Computed values

AgErTe2 in P-421m, (100) surface by DFT (r2SCAN) => surface energy 0.5 J m-2
Mn2Pd7Sn3 in P-3m1, (01-14) surface by DFT (r2SCAN) => WF 4.5 eV
Ba7CrO16 in Cm, (100) surface by DFT (r2SCAN) (remark: perhaps lowered by a distortion) => surface energy 0.2 J m-2
C3Hf2Ta in P-3m1, (10-12) surface by DFT (r2SCAN) (remark: on (10−12), O next to Hf, H to C) => dissociative chemisorption energy of H2O with fragments on neighbouring sites at the r²SCAN level -1.21 eV
Ni3SeTe in P21/m by r2SCAN+rVV10 => B0 95 GPa
AlCs3Te3 in P21/c by r2SCAN+rVV10 => net spin moment 0.0 μB/atom
Ti4WIr3 in I4/mmm, (101) surface by DFT (r2SCAN) => surface energy 2.7 J m-2
Se3Sn2Tl in Immm, (103) surface by RPBE => WF 4.2 eV
CaNbO3 in Pnma, (001) surface by r2SCAN+rVV10 => surface energy 1.6 J m-2
CoO2Sr in Cmcm by DFT (r2SCAN) => mass density 5.40 g/cm³, signed distance to the hull of all other phases (positive above) 43 meV per atom, atomization energy per atom 5.11 eV atom⁻¹
NiCuAl in Cmcm, (131) surface, no spin by RPBE => surface energy 1.4 J m-2
Co9GaB8 in Cmcm, no spin by DFT (r2SCAN) => mean atomic volume 8 Å^3/atom
CuRa in P63/mmc by r2SCAN+rVV10 (remark: another defect is cheaper) => minimum swap energy ΔE_swap over pairs of unlike atoms 3.29 eV
Na2O7Se2 in P-1 by r2SCAN+rVV10 => B0 35 GPa
chalcopyrite copper gallium sulfide in I-42d, (110) surface by r2SCAN+rVV10 => depth of the conduction band minimum below the vacuum level in semilocal DFT 3.97 eV, IE (semilocal DFT) 5.38 eV
CaHo2Se2Te2 in P2/m, (20-1) surface by r2SCAN+rVV10 => surface energy 0.7 J m-2
C2NbZr in R-3m by DFT-PBEsol => mass density 7.33 g/cm³, signed distance to the hull of all other phases (positive above) -3 meV per atom, DOS at the Fermi level 0.31 per eV per atom
α-silicon nitride by DFT (r2SCAN) => formation energy -1.3 eV atom⁻¹ [experimental value: formation enthalpy = -828.9 kJ/mol (α)]
orthorhombic barium orthosilicate, (010) surface by r2SCAN+rVV10 => IE (semilocal DFT) 5.65 eV, depth of the conduction band minimum below the vacuum level in semilocal DFT 0.24 eV
CaO4Y2 in Fd-3m, (111) surface by DFT (r2SCAN) => surface energy 1.6 J m-2
CsC2N5 in C2/c, interstitial Ca by DFT (r2SCAN) (remark: for that concentration alone) => binding energy for single-Ca insertion 0.53 eV
BiIn3Te3 in Cm by r2SCAN+rVV10 => mass density 5.99 g/cm³, signed distance to the hull of all other phases (positive above) 89 meV per atom, atomization energy per atom 2.86 eV atom⁻¹
Hf2HgN in Cmcm by DFT (r2SCAN) => net spin moment 0.0 μB/atom
EuPd2Si2 in I4/mmm by DFT (r2SCAN) => shear modulus μ 52 GPa, Young's modulus (Y) 135 GPa